Simulation summary

Within r2SCAN, Ru in place of Cu at a Σ5 symmetric tilt grain boundary in FCC Cu (boundary plane (210), tilt axis [001]) (one Ru atom per 0.14 nm² of boundary, pulled along its normal at 0 K with the lateral lattice held, 30-site bicrystal 3.6 Å across at its narrowest with boundaries 12 Å apart, strain counted from the clean bicrystal's length) is found to have a Cu–Cu separation of the most stretched neighbour pair at 0% strain of 2.42 Å and a largest void radius r_void to the nearest atomic center at ε = 0% of 2.0 Å.